First-principles data

third transition state in the aqueous cleavage of the B-O bond of B(OH)2-OSi(OH)3 (a cluster model of borosilicate glass) by HF with HCl, 3 further explicit waters, etchant at 1 mol/L, its parts already together, associative path; at this point: B-O breaks; B3LYP-D4/C-PCM; B(central)–O(leaving) bond length: 2.004 Å; imaginary frequency magnitude: 183 cm^-1
bulk SnO₂ (P42/mnm) in which Sb substitutes for 6.25 mol% of the Sn (dopant density 1.7×10²¹ cm⁻³), periodic neutral impurities, r2SCAN lattice of the undoped host, spin-orbit coupling neglected; r2SCAN (remark: the same calculation in HSE06 missed its lab check); ΔEBM (pristine host, rigid-band model, equal electron density): 1.818 eV; rigid-band conductivity effective mass of the pure host at the same free-electron density: 0.454 m_e; unscreened Drude plasma frequency of the pure host with equivalent rigid-band electron doping: 2.29 eV
amorphous Ga2O3, Ga atom (bonded to 5 O; 3.47 Å from the defect) at an O vacancy holding one H (charge +1; as H on metal; the missing O was bonded to 4 Ga; nearest metals Ga at 1.8 Å, Ga at 2.1 Å, Ga at 2.2 Å, Ga at 2.3 Å and Ga at 3.4 Å); r2SCAN (remark: not checked against measurements; a learned potential made the glass; without the cell's charged background, about 0.2 eV higher per unit of positive charge; with the core hole its sign may differ); initial-state Ga 1s core-level binding energy shift relative to the Ga average in the defect-free film: 0.11 eV; Ga 1s BE shift (initial state only, same atom, defective minus pristine): 0.01 eV
amorphous SiO2 with 4.1 OH per nm², reaction O-H* + RuCp2 → O-Ru(C5H5)* + CpH (RuCp2 = bis(cyclopentadienyl)ruthenium) at a full inhibitor layer of trimethoxy(propyl)silane (bound by Si(nPr)(OMe)3 + H* → SiC5H13O2* + CH4O; 2.8 per nm²), less one molecule per cell,, 1.45 nm² cell; rev-vdW-DF2//r2SCAN+rVV10 (remark: not checked against measurements; one patch of a glass that a learned potential made; the slab has a lower form); ΔETS (vs. separated reactants): 1.92 eV; activation energy from the adsorbed state: 2.58 eV; change in transition-state energy due to the inhibitor (inhibited − uninhibited, most favorable site on each): 1.28 eV; reaction energy with the products still adsorbed, referenced to the separated reactants: 1.11 eV; reaction energy between isolated reactants and isolated products: 2.03 eV
wurtzite-structure GaN with 16.7% of its cation sites occupied by Dy, fully relaxed, single Ga₄₀Dy₈N₄₈ SQS; PBEsol (remark: not checked against measurements); longitudinal acoustic velocity along c (open circuit): 6.52 km s⁻¹
(110) face of bare tungsten, ordered monolayer of the carboxylic acid C9H18O2 (R-COOH → RCOO* + ½ H2, R = octyl), 1-molecule cell, 3.54 molecules/nm²; r2SCAN+rVV10 on rev-vdW-DF2 geometries (remark: not checked against measurements; a carboxylate has bent over, and binds through its carbon too); monolayer formation energy per molecule from the uncoated substrate and the vapor (negative values favorable): -3.01 eV
reaction MoO₂H₂(g) + e⁻ → MoO₂H⁺(g, rearranged) + H⁻(g) + e⁻; ωB97M-V//ωB97X-D3(BJ) (remark: not checked against measurements; unsure, as CCSD(T) disagrees); 0 K thermochemical threshold energy: 10.01 eV
a regular Si-O bond near the interface of orthorhombic Hf0.5Zr0.5O2(100) on amorphous SiO2, 0.6 Å into the amorphous SiO2 from interface 1, total charge 0, reaction: among the atoms of Si-O + HF, a step that breaks Hf-O, Hf-O, Si-O, Si-F and O-H and forms Hf-O, Hf-O, Si-F, Si-O and O-H; r2SCAN + transition-state theory with a kT/h prefactor (remark: one path at one site in one model; a more direct path may be much lower; may include a change elsewhere in the stack; more than one step, with one saddle converged; not checked against measurements); log10(k_forward [s⁻¹]), ZPE included, at 125 °C: -13.6; log10(k_forward [s⁻¹]), ZPE included, at 400 °C: -2.5; log10(k_rev/s⁻¹) with zero-point energy correction at 125 °C: 10.8; log10(k_rev/s⁻¹) with zero-point energy correction at 400 °C: 11.9
the gas-phase reaction WCl5 + Si(NH2)3 → WCl4 + SiCl(NH2)3, second reactant: a molecular model of a K centre, which is a threefold Si with an unpaired electron; surface modeled: silicon nitride; CCSD(T)//ωB97X-D3(BJ) (remark: not checked against measurements; the pair has a much lower bound form, so the molecule may stay on the site instead; strong spin-orbit coupling is left out); enthalpy of reaction at 298 K: -242.7 kJ mol⁻¹
wurtzite-structure Al₀.₈₃Sc₀.₁₇N with 33.3% of its cation sites occupied by Ga, stress-free, one Al₂₄Ga₁₆Sc₈N₄₈ SQS, homogeneous ferroelectric reversal along the path through the layered-hexagonal nonpolar reference; PBEsol; spontaneous polarization Ps (half the switched charge along c): 125.4 μC cm⁻²
an interstitial N2 molecule in amorphous In-Ga oxide (In:Ga = 1:2), at a site beside a void where it rests at charge 0 as an N2 molecule, with N bonded to In at 2.55 Å, and N bonded to Ga at 2.12 Å, Fermi level at the conduction band minimum, against N2 gas; HSE06 (remark: a learned potential made the glass; not checked against measurements; without dispersion; one site in one model); energy of formation for charge state 0: 2.26 eV
gaseous Ir(NH2)3, name: triamidoiridium; binary-encounter-Bethe (BEB) theory on Hartree-Fock orbitals with an ωB97M-V threshold (remark: not checked against measurements; Hartree-Fock's electronic state may differ from DFT's); total electron impact ionisation cross-section at 8 eV: 0.0689 Å²; total electron impact ionisation cross-section at 10 eV: 0.475 Å²; total electron impact ionisation cross-section at 12 eV: 1.41 Å²; total electron impact ionisation cross-section at 15 eV: 3.15 Å²; total electron impact ionisation cross-section at 20 eV: 5.96 Å²; total electron impact ionisation cross-section at 30 eV: 10.1 Å²
the gas-phase dissociative ionization e⁻ + ScCl2(NCO) → ScCl(NCO)⁺ + Cl + 2 e⁻; B2GP-PLYP-D3(BJ)//ωB97X-D3(BJ) (remark: not checked against measurements); 0 K thermochemical threshold energy: 12.15 eV
gaseous FeMe, name: methyliron; ωB97M-V//ωB97X-D3(BJ); Fe(4s) character of the hole left by vertical ionisation: 60 %; Fe(3d) character of the hole left by vertical ionisation: 38 %; √⟨r²⟩ of the orbital emptied upon vertical ionization: 1.5 Å
e + Te(SH)₂ → SH + Te(SH)+ + 2e (dissociative ionization, gas phase); CCSD(T)//ωB97X-D3(BJ) (remark: not checked against measurements; a ground state's spin is unsure); 0 K thermochemical threshold energy: 10.65 eV
surface-fluorinated monoclinic HfO₂(1̄11) (F coverage: 18.3 atoms/nm²), reaction HfBr3* + F* → Hf vacancy + HfFBr3(g) at a top Hf atom (originally bonded to already come out onto the surface, 6.3 Å from its site, and has 6 F), rebuilt surface geometry, in-plane cell area 1.31 nm²; rev-vdW-DF2//r2SCAN+rVV10 (remark: not checked against measurements; the surface has many rebuilt forms, and lower ones may exist; the surface is metastable, as it has a lower form); desorption energy of the etching product: 2.32 eV
the gas-phase reaction MoF5 + SiH4 → MoHF4 + SiH3F; PBE0-D3(BJ) (remark: not checked against measurements); reaction enthalpy at 298 K: -22.4 kJ mol⁻¹; ΔS_rxn at 298 K and 1 bar: 11 J/(mol K)
amorphous Si:H at 10 at.% H concentration (cell composition H₁₂Si₁₀₈), reaction Si-Si + H2 → Si-H + H-Si of one molecule with one Si-Si bond, scission of a representative 2.33 Å Si–Si bond, attacked end attached to 4 Si, leaving end to 4 Si at 89°, 111° and 134° relative to the scissile bond; r2SCAN+rVV10 (remark: a learned potential made the glass; some cells of the glass have a lower form); ZPVE contribution to the reactant-complex energy (w.r.t. the infinitely separated molecule and glass): 0.03 eV; ΔZPE of reaction (vs. free molecule + bare glass): 0.14 eV
InAg₂Y (Fm3̄m, #225); PBEsol + Boltzmann transport with electron-phonon scattering (remark: the same calculation in r2SCAN missed its lab check on Hall coefficients for a constant mean free path); ordinary Hall coefficient for ωcτ ≪ 1 at 295 K (RH < 0 for electrons): 0.598 ×10⁻¹⁰ m³/C; μ_Hall (T = 295 K, e-ph scattering only): 3.0 cm²/(V s)
a shorted capacitor of wurtzite AlN (0001) between Ti-ended TiB2(0001) electrodes, 8 cation planes thick, AlB2-type TiB2 strained to fit the film, abrupt single-domain model, at the interface that the polarization points away from; r2SCAN+rVV10 (remark: not checked against measurements); surface density of contacts between the film's N and the electrode's Ti: 36.0 per nm²; d_min(N_film–Ti_electrode): 2.41 Å; interatomic distance averaged over N(film)···Ti(electrode) contacts: 2.42 Å; surface density of contacts between the film's Al and the electrode's Ti: 36.0 per nm²; d_min(Al_film–Ti_electrode): 2.88 Å; interatomic distance averaged over Al(film)···Ti(electrode) contacts: 2.89 Å
zinc-blende InP, Ga substituting for P (Ga_{P}), overall spin moment 1 μB when the defect charge is -1, 0 μB when it is -2; HSE06; double acceptor level (2-/-) above Ev: 1.09 eV; double acceptor level (2-/-) below Ec: 0.26 eV
free-standing HfO₂ slab (parent phase: polar orthorhombic Pca21, orientation: (011), cation layers: 8), polar axis along c, each face with 1 × (2 N substituted for 3 O) per 37 Å² surface cell; r2SCAN+rVV10 (remark: not checked against measurements; rough); triplet–singlet energy difference (positive when the singlet is lower): 3.9 eV
Σ21 (111) twist grain boundary in rock-salt TiN; RPBE (remark: not checked against measurements); grain boundary energy: 1.538 J/m²
gaseous Bi(vinyl)Cl2; PBE0-D3(BJ); Bi-C internuclear separation (center-ligand): 2.219 Å; Bi-Cl internuclear separation (center-ligand): 2.440 Å; IAO charge on the central Bi: 1.02 e; Bader charge of the central Bi atom: 1.38 e